DFT results

PBEsol predicts that Ba2MgAl3Ge4 [C222, no. 21] has a N(E) within ~0.4 eV of E_F of 0.300 states/eV per atom.

r²SCAN-L gives Cu replacing Rh in L12 TiRh3 (1 in 24) a N(E) within ~0.4 eV of E_F of 0.872 states/eV per atom.

LDA gives RhPtGe [F-43m, no. 216] a N(E) within ~0.4 eV of E_F of 0.356 states/eV per atom.

r²SCAN+rVV10+SOC predicts that CuBi4Te7 [P-3m1, no. 164] has a N(E) within ~0.4 eV of E_F of 0.427 states/eV per atom.

SCAN gives ZrFe6P4 [P-6m2, no. 187] a N(E) within ~0.4 eV of E_F of 0.536 states/eV per atom.

r2SCAN predicts that Ag3Au5Ga6 [Amm2] has a N(E) within ~0.4 eV of E_F of 0.331 states/eV per atom.

HSE12 gives Pt replacing Ag in Ru6IrAg [P4/mmm, no. 123] (1 in 4) a N(E) within ~0.4 eV of E_F of 0.743 states/eV per atom.

WC gives a neutral C interstitial in Zr4NbN5 [R-3m] (30-atom cell) a N(E) within ~0.4 eV of E_F of 0.303 states/eV per atom.

PBEsol gives CoAg [R-3m, no. 166] a N(E) within ~0.4 eV of E_F of 1.121 states/eV per atom, a spin polarization near E_F of -74.48 % and a largest on-site spin moment of 1.766 Bohr magnetons.

r2SCAN predicts that Mn replacing Ti (site 1 of 4) in HfTi4NbN6 [P3m1, no. 156] (1 in 16) (remark: doubtful: the cells may differ in a second way, such as a distortion that only some of them made, so their differences needn't come from the stated change) has a N(E) within ~0.4 eV of E_F of 0.385 states/eV per atom and a spin polarization near E_F of -1.72 %.

SOGGA gives a neutral Al-on-Pd antisite (site 1 of 5) in Sc3Pd12Al [P4/mmm] (32-atom cell) a N(E) within ~0.4 eV of E_F of 0.511 states/eV per atom.

HSE06 gives HfCuGa [P-62m, no. 189] a N(E) within ~0.4 eV of E_F of 0.224 states/eV per atom.

r2SCAN predicts that Ge replacing Ga in TiCoPdGa [I-4m2, no. 119] (1 in 8) has a N(E) within ~0.4 eV of E_F of 0.651 states/eV per atom.

r2SCAN predicts that a neutral Hf-on-Ga antisite (next to 4 Ga, 2 Hf and 6 Ti) in HfTi5Ga6 [Immm, no. 71] (36-atom cell) has a N(E) within ~0.4 eV of E_F of 0.710 states/eV per atom.

vdW-DF2 predicts that Hf2RhNiCu2Al2 [P-4m2, no. 115] has a N(E) within ~0.4 eV of E_F of 0.525 states/eV per atom.

SG4 predicts that Mg replacing Ag in ScAgZn2 [F-43m, no. 216] (1 in 8) has a N(E) within ~0.4 eV of E_F of 0.397 states/eV per atom.

PBEsol predicts that Cu replacing Si (site 1 of 3) in pentaniobium trisilicide (Nb5Si3) [Fmmm, no. 69] (1 in 12) has a N(E) within ~0.4 eV of E_F of 0.403 states/eV per atom.

r²SCAN+SOC gives Ta3W5 [Im-3m, no. 229] a N(E) within ~0.4 eV of E_F of 0.538 states/eV per atom.

HISS predicts that Y2BiO2 [I4/mmm, no. 139] has a N(E) within ~0.4 eV of E_F of 0.104 states/eV per atom.

PBEsol predicts that Ag replacing Rh in Ca2Rh3Pt [R-3m, no. 166] (1 in 12) has a N(E) within ~0.4 eV of E_F of 0.704 states/eV per atom.

HSEsol gives a neutral H interstitial in VSi2 [I4/mmm] (27-atom cell) a N(E) within ~0.4 eV of E_F of 0.304 states/eV per atom.

HSE06 predicts that Pb replacing Sn (site 3 of 4) in NiAuSn6 [C2/m, no. 12] (1 in 24) (remark: doubtful) has a N(E) within ~0.4 eV of E_F of 0.390 states/eV per atom.

PBEsol predicts that Au replacing Ru (site 3 of 5) in Ru9Ir [P-6m2, no. 187] (11.1% Au) (remark: doubtful: the average over energy may be far from the value at the Fermi level itself, and can even change the other way) has a N(E) within ~0.4 eV of E_F of 0.833 states/eV per atom.

HSE06 gives Ba2TiMoO6 [I4/mmm] a N(E) within ~0.4 eV of E_F of 0.298 states/eV per atom.

PBEsol gives Ti substituting for Cr (site 2 of 2) in Cr2AlC [R3m] (1 in 14) a N(E) within ~0.4 eV of E_F of 0.817 states/eV per atom.

HSE06 gives H replacing C (4-fold site) in Al8C3N4 [R-3m, no. 166] (1 in 9) a N(E) within ~0.4 eV of E_F of 0.034 states/eV per atom.

HSE03 predicts that Ca2PdIn8 [P4/mmm, no. 123] has a N(E) within ~0.4 eV of E_F of 0.407 states/eV per atom, a polycrystalline shear modulus in the Voigt-Reuss-Hill approximation of 22.41 GPa, a Young's modulus (Voigt–Reuss–Hill average) of 57.94 GPa, a c11 of 72.35 GPa, a c12 of 31.14 GPa and a c13 of 35.14 GPa.

r2SCAN gives Ag6InSb [I4/mmm] a N(E) within ~0.4 eV of E_F of 0.254 states/eV per atom.

WC gives ScNi2Au [P4/mmm, no. 123] (remark: doubtful) a N(E) within ~0.4 eV of E_F of 0.374 states/eV per atom.

rev-vdW-DF2 predicts that a neutral vacant Rh site (site 3 of 3) in RuRh2Ga3 [P-3m1, no. 164] (36-atom cell) has a N(E) within ~0.4 eV of E_F of 0.332 states/eV per atom.

HSE03 gives Ta12MoW5 [Cm, no. 8] (middle pair) a N(E) within ~0.4 eV of E_F of 0.846 states/eV per atom.

HSE06 gives N substituting for C in V3SiC [Cmcm] (1 in 6) a N(E) within ~0.4 eV of E_F of 0.413 states/eV per atom.